## CaMg2I6 [C2/m]
PBE+D3(BJ) results
mean atomic volume: 35.4 Å3/atom

## villiaumite (sodium fluoride), (001) slab, 6.9 Å thick film
HSE06@PBE results
CBM depth below vacuum: 0.94 eV